We ran DFT (PBEsol) on the band of the skeletal bend at N bonded to two C and two W (mixed with the antisymmetric W-N stretch of N bonded to two C and two W; the 2nd highest in wavenumber of 3 such; one mode per cell) at the reacting site after the step SiMe3(NMe2) → SiMe3* + NMe2* on bare W(110) surface (cell area 1.1 nm²) (remark: such values missed their lab check in r2SCAN+rVV10; the product may have lower forms) and found that its harmonic frequency is 380 cm^-1.

We ran DFT (r2SCAN) on Mn substituting for Al at the coincidence interface of Al-terminated θ-CuAl2(001) with Ti(0001) (one solute atom per 1.08 nm², matched at 3:15 surface cells, rotated by 15°, Ti strained by 0.1% and -3.6%) (remark: not checked against measurements; an idealized interface, with no sites tried inside the Ti; the partner has distorted; the host has moments that may be an artifact; the interface was relaxed in a higher electronic state) and found that its segregation energy at the most stable site, relative to a substitutional site in bulk CuAl2 (negative = favorable segregation) is -0.21 eV.

When Al(CH3CH(CH2)CH3)3 adsorbed on Al-terminated θ-CuAl2(001) precovered with 7.1 Cl per nm² (surface cell area 1.83 nm²) is calculated with optB88-vdW//rev-vdW-DF2 (remark: a rough estimate, and no saddle; the path's top lies elsewhere), the E_pen through the adlayer (relative to the gas phase) is 0.40 eV.

When Mn_In at the (111) intrinsic stacking fault in cubic indium arsenide (InAs) in F-43m (in the q = -1 charge state) is calculated with r2SCAN (VASP) (remark: not checked against measurements; uncertain by about 0.005 eV from the potential step across the fault), the dopant segregation energy at the site closest to the fault plane, taken from the side of the polar fault with the lower dopant energy, negative values meaning segregation is favored is 0.019 eV and the minimum segregation energy over sites near the planar fault, for the side of the polar fault on which the defect has the lower energy, negative if bound to the fault is -0.001 eV.

We ran RPBE//rev-vdW-DF2 on the reaction AlH2(EtCp)* → AlH(EtCp)* + H* on Al/Ru-terminated RuAl(110) (remark: the top lies below the separated reactants or products) and found that its transition-state energy referenced to the vapour-phase reactant is -2.39 eV.

We ran r2SCAN+rVV10 on acetic acid adsorbed on clean Nb(110) (coverage 0.81 per nm², reacted: split into C2H3O (on Nb) and OH (on Nb), 1 C-O bond opened) (remark: this method missed its lab check; other products may be lower) and found that its adsorption energy of the reacted state relative to the gas-phase molecule (negative if exothermic) is -4.52 eV.

We ran LAK on r2SCAN geometries on a Ga atom (bonded to 4 O; 3.97 Å from the defect) at an O vacancy holding one H (charge +1; as H on metal; the missing O was bonded to 2 Ga and 1 Zn; nearest metals Zn at 1.9 Å, Ga at 2.0 Å, Ga at 3.1 Å, Zn at 3.3 Å and Zn at 3.5 Å) in amorphous Ga-Zn mixed oxide with a molar Ga-to-Zn ratio of 1:1 (remark: such values missed their lab check; a learned potential made the glass) and found that its ⁷¹Ga quadrupolar coupling constant C_Q is -15.7 MHz.

We ran optB86b-vdW on a bilayer of WSiGeN4 (N-Ge-N-W-N-Si-N from the bottom) on MoSi2N4 in AbBcBbA BcCaCcB stacking (bottom-up stacking notation, uppercase anions, strained into a commensurate 1×1 cell) (remark: not checked against measurements) and found that its perpendicular distance between facing atomic planes of neighbouring layers is 2.911 angstrom, its ΔV (top vacuum − bottom vacuum) is 677.8 mV, its ω_shear (rigid layers) is 17.1 cm^-1 and its wavenumber of the rigid-layer breathing mode is 29.5 cm^-1.

When a fluorine–hydrogen defect pair (F_O–H_i) in HZO (HfZrO4) in Pc (at an O site coordinated by 1 Hf and 2 Zr (mean distance 2.11 Å), magnetic moment 1 μB in charge state +1 and 0 μB in charge state 0, metastable configuration in charge state +1) is calculated with DD-r2SCAN + one-dimensional multiphonon theory with HSE06 coupling (remark: one charge is never the lowest (negative U); other routes probably dominate; depends on where the coupling is taken; such values missed their lab check badly, and real capture can be far faster), the direct non-radiative multiphonon capture cross-section for electrons at 300 K, defect initially in charge state +1 is 1.4e-20 cm².

When titanium-site chromium (Cr_Ti) in tetragonal STO in I4/mcm (charge 0, spin 1, about C1 symmetry, nucleus: O with 1 Ti at 1.92 Å, 1 Cr at 1.96 Å and 2 Sr at 2.68 to 2.69 Å, 1.96 Å from the atom with the most spin) is calculated with hybrid DFT (HSE06) (remark: some of the distortion may be the host's own), the principal component of A(¹⁷O) with the smallest absolute value is -0.02 MHz, the ¹⁷O principal hyperfine coupling constant (middle by magnitude) is -0.64 MHz, the largest-magnitude principal value of the ¹⁷O hyperfine tensor is 5.61 MHz and the core-polarization contribution to the ¹⁷O isotropic hyperfine coupling constant is 1.27 MHz.

When polar o-HfO2 with 6.25% of the cations replaced by Ca and 3.12% of the O sites left vacant as compensation (in-plane lattice fixed to the polar phase's (111) plane at 0% biaxial strain, most stable orientation of this phase, one Hf30Ca2O62 special quasirandom structure) is calculated with r2SCAN+rVV10, the mean Bader net atomic charge on calcium is 1.58 e, the mean Bader net atomic charge on hafnium is 2.72 e and the mean Bader net atomic charge on oxygen is -1.37 e.

We ran ωB97M-V//r2SCAN+rVV10 on W(CO)6 adsorbed on amorphous HfO2 with 6.7 F per nm² (not dissociated, surface concentration 0.84E14 cm-2) (remark: not checked against measurements; one small patch, and a learned potential made the glass; the surface is metastable, as it has a lower form) and found that its Ead (negative values indicate attraction to the surface) is -0.98 eV.

When titanium-site platinum (Pt_Ti) in hexagonal Ti2AlC in P63/mmc is calculated with RPBE on r2SCAN geometries (remark: not checked against measurements), the heat of solution of platinum (references: bulk Pt and bulk Ti) is 1.64 eV.

When polar o-HfO2 with 6.25% of the cations replaced by Y and 1.56% of the O sites left vacant as compensation (Hf30Y2O63 SQS (one configuration), (001) film strained biaxially by +1%, collective polarization reversal with role reversal of polar and spacer layers) is calculated with r2SCAN+rVV10 (remark: this method missed its lab check; real films switch at far lower fields), the intrinsic coercive field from the maximum slope of the switching path, forward is 20.6 MV/cm and the Ec,int from the path's maximum slope, backward direction is 17.7 MV/cm.

When the band of the symmetric N-H stretch of weakly hydrogen-bonded NH2 bonded to Si (one mode per cell) at the reacting site after the step N-H* + SiMe3(NMe2) → N-SiMe3* + HNMe2 on Si3N4 (amorphous, surface NH2: 4.3 nm⁻², surface NH: 4.3 nm⁻²) (cell area 1.2 nm²) is calculated with r2SCAN+rVV10 (remark: not checked against measurements; one small patch, and a learned potential made the glass; the product may have lower forms), the IR intensity per cell with the field normal to the surface is 3.2 km/mol.

We ran DD-r2SCAN on a selenium–tin defect pair (Se_Si–Sn_Si) in silicon (Si) (spin state with total moment 1 μB for defect charge +1 and 0 μB for defect charge 0) (remark: such values missed their lab check) and found that its vertical photoluminescence energy for electron capture at charge +1 is 0.22 eV, its vertical electron photoionization energy of the defect in charge state 0 is 0.26 eV, its vertical transition energy for radiative hole capture, initial charge state 0 is 0.89 eV and its vertical optical ionization energy, hole to the valence band, initial charge state +1 is 0.93 eV.

We ran rev-vdW-DF2 on an ordered monolayer of the alcohol C4H10O (R-OH → RO* + H*, R = butyl, H* on a surface anion) on clean monoclinic ZrO2(-111) (coverage 2.25 molecules nm⁻², 1 per surface cell) (remark: this kind of calculation missed its lab check) and found that its monolayer thickness d between the uppermost atoms of the uncoated substrate and of the molecules, neglecting H is 2.9 angstrom.

We ran r2SCAN+rVV10 on the reaction O-H* + Sn(OMe)4 → O-Sn(OMe)3* + MeOH (first ligand exchange) on hydroxylated α-Al2O3(0001) with 15.3 bridging OH per nm² (1.37 nm² supercell) (remark: not checked against measurements) and found that its ΔE_ads of the pre-reaction complex (negative when bound) is -2.10 eV, its reaction energy after byproduct desorption, relative to the separated reactants is -1.30 eV, its reaction energy at the best site found, after byproduct desorption and relative to the separated reactants is -1.97 eV, its energy of reaction with all products still adsorbed, relative to the isolated reactants is -2.10 eV and its ΔE_des (gaseous product) is 0.80 eV.

When a boron–lithium defect pair (B_Mg–Li_Mg) in magnesium oxide (MgO) (charge -1, spin 1/2, about Cs symmetry, nucleus: O with 5 Mg at 1.96 to 2.05 Å, 2.8 Å from the atom with the most spin, mean of 2 alike) is calculated with PBEsol on HSE06 geometries, the isotropic ¹⁷O hyperfine constant A_iso is -44.8 MHz, the ¹⁷O anisotropic HFCC A_aniso (A∥ = A_iso + 2A_aniso) is -3.54 MHz, the ¹⁷O quadrupole coupling constant is 1.32 MHz and the local spin population from Voronoi analysis is 0.036 electrons.

When wurtzite AlN with Li on 12.5% of the cation sites and Hf on 25% of the cation sites (stress-free, one quasi-random Al30Hf12Li6N48 cell, lowest unconstrained path found for polarization reversal in 48 formula units) is calculated with DFT-LDA (remark: not checked against measurements), the ferroelectric switching energy barrier is 16.4 meV per formula unit.

We ran HSE06 on r2SCAN geometries on an In atom (bonded to 6 O at 2.09 to 2.35 Å) in amorphous In-Ga mixed oxide with a molar In-to-Ga ratio of 1:2 (pristine, quenched model 3) (remark: such values missed their lab check, which had only other elements; a learned potential made the glass) and found that its QCC C_Q for In-115 is -173 MHz.

We ran PBEsol on HSE06 geometries on a magnesium–tin defect pair (Mg_Si–Sn_Si) in low quartz (silica) (charge -1, spin 1/2, about C1 symmetry, nucleus: Si with 4 O at 1.60 to 1.62 Å, 4.62 Å from the atom with the most spin) (remark: HSE06, which gave the structure, may spread the hole too far; the isotropic part lacks core polarization) and found that its isotropic hyperfine interaction with the ²⁹Si nucleus is 1.06 MHz and its ²⁹Si dipolar hyperfine coupling T (A∥ = a_iso + 2T) is -0.07 MHz.

When HF2⁻-induced cleavage of the Si-C bond of Si(OH)3-CF3 in water (cluster model of an as-deposited or plasma-treated low-k film) (associative attack at 1 molar etchant, with 3 more water molecules included explicitly) is calculated with ωB97M-V/SMD//B3LYP-D4 (remark: this method missed its lab check), the Gibbs energy change ΔG for forming the prereaction complex from the separated reactants at 25 °C is 3.4 kJ mol⁻¹, the G(TS1) − G(separated reactants) for Si–F bond formation with H transfer at 25 °C is 10.7 kJ mol⁻¹, the relative Gibbs energy of the intermediate adduct (25 °C, separated reactants taken as zero) is -15.2 kJ mol⁻¹, the relative free energy of TS2 at 25 °C (Si-C cleavage and H transfer, separated reactants taken as zero) is 51.8 kJ mol⁻¹ and the Gibbs free energy of the product complex relative to the separated reactants at 25 °C is -111.9 kJ mol⁻¹.

When a single Sb atom adsorbed on Ir(100) is calculated with transition-state theory on PBEsol with r2SCAN+rVV10's prefactor (remark: the same calculation in r2SCAN+rVV10 missed its lab check on barriers), the jump rate per path along the easiest diffusion direction at 25 °C is 6.6e-07 s⁻¹, the jump rate per path along the easiest diffusion direction at 100 °C is 0.0036 s⁻¹, the jump rate per path along the easiest diffusion direction at 250 °C is 65 s⁻¹ and the jump rate per path along the easiest diffusion direction at 400 °C is 15000 s⁻¹.